First-principles data

| formula | system | functional | remark | absolute IR intensity A per cell (E-field perpendicular to the surface) [km/mol] |
|---|---|---|---|---|
| (101) surface of α-cristobalite SiO₂ with 4.9 Q³ silanols/nm² | band of the Si-O stretch of O bonded to Hf and Si (mixed with the Hf-O stretch of O bonded to Hf and Si; one mode per cell) at the reacting site before the step O-HfCl3* + H → O-HfCl2* + HCl (earlier: HfCl4 binds at O-H and loses Cl as HCl), in-plane cell area of 1.6 nm² | r²SCAN+rVV10 | not checked against measurements | 320 |